First-principles data

[HSE06] charge-compensated Y/Gd co-doped polar orthorhombic HfO2 (Pca2_1) with Y on 6.25% and Gd on 6.25% of cation sites and vacancies on 3.12% of O sites, zero external stress, random alloy modelled by one Hf28Y2Gd2O62 SQS (remark: not checked against measurements; 4f levels left out): calculated band gap (counting any defect levels) = 5.37 eV
[r2SCAN] interstitial O2 molecule in amorphous In-Ga-Zn oxide (In:Ga:Zn = 1:1:4), at a site beside a void where it rests at charge 0 as a triplet O2 molecule, with O bonded to Zn at 2.41 Å, and O bonded to Zn at 2.22 Å, Fermi level at the conduction band minimum, against O2 gas (remark: a learned potential made the glass; not checked against measurements, and a related check on crystals missed; without dispersion; one site in one model): formation energy (charge 0) = 0.23 eV, formation energy (charge -1) = -0.29 eV, formation energy (charge -2) = -0.08 eV
[r2SCAN+rVV10] Sr2TiO4 in the Ruddlesden-Popper structure with 1 substitutional Ba on the Sr sublattice per 4-formula-unit cell, fully relaxed, space group P4mm (remark: not checked against measurements): effective coordination number of Ba = 8.8, largest displacement of Ba from its ideal site = 0.09 Å, mean bond length of Ti = 1.958 Å, shortest bond of Ti = 1.941 Å, effective coordination number of Ti = 6, largest displacement of Ti from its ideal site = 0.05 Å
[r2SCAN+rVV10] a-Si3N4 with 4.3 NH2/nm² and 4.3 NH/nm², MoO2Cl2 adsorbed on a full inhibitor layer of HCOOH (bound by HCOOH + NH2* → CHO2* + NH3; 4.3 per nm²), less one molecule per cell,, cell footprint 1.16 nm² (remark: one patch of a glass that a learned potential made; the slab has a lower form): shortest distance from the molecule's O to the surface's H = 2.12 Å, shortest distance from the molecule's Cl to the surface's H = 2.37 Å, shortest distance from the molecule's Mo to an inhibitor's O = 2.21 Å, height of the precursor's Mo above the undisturbed layer's top heavy atom = -0.1 Å, net Bader charge of the adsorbed molecule = -0.11 e
[rev-vdW-DF2] SiH4 adsorbed on Cl-precovered Rh(111) with 7.0 Cl atoms per nm², 1.01 nm² of surface per periodic cell (remark: this method missed its lab check on clean surfaces; an adsorbed state may be short-lived; it may split as it lands): adsorption energy (negative if bound) = -1.11 eV
[HSE06] substitutional C at the Si site near the interface between SiO2 and the polar faces of 4H-SiC, 3.8 Å into the 4H-SiC from interface 2, the C face, (000-1), of 4H-SiC against SiO2, at a site bonded to 4 C, Fermi level at the VBM of 4H-SiC, against graphite and Si (remark: one site in one model; not checked against measurements): formation energy (charge 0) = 3.92 eV
[r2SCAN] antipolar orthorhombic (Pbca) ZrO2 with Si on 6.25% of the cation sites, with the dopants filling adjacent cation planes in turn, normal to the polar phase's c axis, σ = 0, Zr30Si2O64 supercell (remark: not checked against measurements): shortest edge of the pseudocubic cell = 5.045 Å, middle edge of the pseudocubic cell = 5.095 Å, longest edge of the pseudocubic cell = 5.284 Å
[r2SCAN] low-density a-InGaZnO4 (ρ = 5.24 g/cm³), O atom (neighbours Zn at 1.88 Å (which has 4 O), Zn at 1.93 Å (4 O), In at 2.01 Å (5 O); 2.99 Å from the defect) at an O vacancy holding one H (charge +1; as H on metal; the missing O was bonded to 2 In and 2 Zn; nearest metals In at 2.2 Å, Zn at 2.3 Å, Zn at 3.2 Å, In at 3.3 Å and Ga at 3.5 Å) (remark: not checked against measurements; a learned potential made the glass; includes a lasting rearrangement of the glass; without the cell's charged background, about 0.2 eV higher per unit of positive charge; with the core hole its sign may differ): initial-state O 1s binding-energy shift (relative to its element's mean in the defect-free film) = -0.55 eV, initial-state O 1s binding-energy shift (relative to the same atom without the defect) = -0.88 eV
[r2SCAN] Σ21 (541)[-111] symmetric tilt grain boundary in fcc Ag: shortest Ag-Ag distance = 2.64 Å
[LAK on r2SCAN geometries] amorphous GaZnO_x (Ga/Zn = 1/1), O atom (bonded to 1 Ga and 3 Zn; 2.82 Å from the defect) at interstitial H (charge -1; as H on metal; nearest metals Ga at 1.6 Å, Zn at 2.4 Å, Ga at 3.0 Å, Ga at 3.2 Å and Zn at 3.3 Å) (remark: such values missed their lab check; a learned potential made the glass; usually not the lowest form at this charge): quadrupole coupling C_Q of ¹⁷O = 2.84 MHz
[RPBE] Ta at the Σ7 (321)/[-111] symmetric tilt GB in bcc Mo, solute coverage of one atom per 0.93 nm² (remark: only its sign in r2SCAN was checked against measurements): Rice-Wang change in the work of separation per solute atom (negative if embrittling) (solute left where the cleavage finds it) = 0.23 eV
[r2SCAN with half a core hole] a-In–Ga–Zn–O with cation ratio In:Ga:Zn = 3:1:1, O atom (neighbours In at 2.03 Å (which has 4 O), In at 2.11 Å (6 O), In at 2.11 Å (6 O)), non-defective cell, melt-quench realization 3, spectrum broadened by 1 eV, photon energies calibrated using the experimental ZnO peak (remark: such values missed their lab check; a learned potential made the glass): onset of the O K-edge absorption (where the cross-section reaches 0.25 Mb) = 531.17 eV, centroid of the O K-edge absorption (over 528 to 548 eV) = 538.29 eV, peak energy of the O K-edge absorption (1st of 4 peaks) = 533.1 eV, peak energy of the O K-edge absorption (2nd of 4 peaks) = 535.1 eV, peak energy of the O K-edge absorption (3rd of 4 peaks) = 537.4 eV, peak energy of the O K-edge absorption (4th of 4 peaks) = 545.9 eV
[r2SCAN+rVV10//rev-vdW-DF2] AlH3(N(CH3)3) adsorbed on Al-terminated θ-CuAl2(001) precovered with 1.1 acac per nm², 1.83 nm² cell, acac: acetylacetonate (remark: the same calculation in rev-vdW-DF2 missed its lab check on clean surfaces): adsorption energy (negative if bound) = -1.86 eV
[B3LYP-D4/C-PCM with no outer waters] Fe(C2H2N3)(H2O)5⁺ (aq), octahedral, quintet, ligand bound by 1 ring N; ligand, in any protonation state: 1,2,4-triazole: highest harmonic wavenumber = 3833 cm-1
[RPBE on r2SCAN geometries] halfway point of the 1/2[1-11](110) slip path in a random bcc Mo0.5Nb0.5 alloy, solute atoms not allowed to segregate (remark: not checked against measurements): generalized stacking fault energy = 1175 mJ/m²
[r2SCAN+rVV10] AlEt3 adsorbed on Ir(111), with a quarter layer of O in fcc hollows (2×2), adsorbed without dissociation, 0.98/nm² (remark: not checked against measurements; counts from the monomer, though the vapour can be largely dimers; at best metastable, as a reacted form is lower in r2SCAN+rVV10): adsorption energy (negative if bound) = -2.41 eV
[rev-vdW-DF2] CH3CH2CH2CH3 adsorbate on Al-terminated γ-TiAl (110): zero-point energy change on adsorption = 0 eV, net Bader charge on the adsorbate = -0.08 e, work function change on adsorption (one adsorbate per 1.37 nm²) = -0.12 eV, highest harmonic wavenumber of the adsorbate = 2995 cm-1
[B3LYP-D4/C-PCM] third transition state in the aqueous cleavage of the Si-Si bond of SiH(OSiH3)2-SiH3 (a cluster model of silicon's native oxide) by F⁻, 3 further explicit waters, etchant at 1 mol/L, associative path; at this point: Si-O forms: Si-Si distance (bond to the leaving group) = 4.499 Å, magnitude of the imaginary frequency = 67 cm-1, Si-O distance (forming bond) = 2.214 Å, angle between the forming bond and the bond to the leaving group = 47 degrees
[r2SCAN + Boltzmann transport with a constant mean free path] perovskite LaO3Pd, geometry optimized at the r²SCAN level, axis convention c < a < b (remark: not checked against measurements): transverse orbital magnetoresistance Δρ/ρ (averaged over three axes, with field times mean free path at 100 T nm) = 1.5 %, transverse orbital magnetoresistance Δρ/ρ (averaged over three axes, with field times mean free path at 1000 T nm) = 37 %, longitudinal orbital magnetoresistance Δρ/ρ (averaged over three axes, with field times mean free path at 100 T nm) = 1.1 %, longitudinal orbital magnetoresistance Δρ/ρ (averaged over three axes, with field times mean free path at 1000 T nm) = 18 %
[PBE0-D3(BJ)] gas-phase reaction Al(CH3O)I2 → AlHI2 + HCHO: magnitude of the transition state's imaginary frequency = 379 cm-1, C-H distance in the transition state (breaking bond) = 2.142 Å, Al-O distance in the transition state (breaking bond) = 1.941 Å, Al-H distance in the transition state (forming bond) = 1.629 Å
[HSE06 on r2SCAN geometries (VASP)] silicon carbide (SiC) (space group F-43m), Ga substituting for Si at an intrinsic stacking fault (ISF) on (111), charge q = -1, vs. the same site in the bulk on the polar fault's lower-energy side (remark: not checked against measurements; uncertain by about 0.01 eV from the potential step across the fault): site energy (0.3 Å from the fault's middle towards the cation face, in hexagonal stacking) = 0.075 eV, site energy (2.2 Å from the fault's middle towards the anion face, in hexagonal stacking) = -0.035 eV
[r2SCAN-D4//PBE0-D3(BJ)] gas-phase reaction Al(CH3CH2CH2CH2)(CH3)2 → AlH(CH3)2 + CH3CH2CHCH2 (remark: the same calculation in ωB97M-V missed its lab check): reaction enthalpy at 298 K = 120.9 kJ/mol
[r2SCAN] (Al, Nb) co-doped monoclinic HfO2 (P21/c) with 6.25% Al and 6.25% Nb on the cation sites, lattice-matched to the polar phase's (001) plane under -2% biaxial strain, own minimum-energy orientation, cation disorder from a single Hf28Al2Nb2O64 SQS (remark: not checked against measurements): shortest edge of the pseudocubic cell = 4.891 Å, middle edge of the pseudocubic cell = 5.152 Å, longest edge of the pseudocubic cell = 5.332 Å
[HSE06 (partly with r2SCAN force constants) + T-matrix and Boltzmann transport] beta-Ga2O3 (space group C2/m), Sc on Ga's site, octahedral Ga site, neutral, 1e20 defects/cm³, averaged over directions (remark: the same calculation in r2SCAN missed its lab check): lattice thermal conductivity at 300 K (with only the defect's mass change) = 16.1 W/(m K), lattice thermal conductivity at 300 K (with only the defect's force-constant change) = 15.8 W/(m K)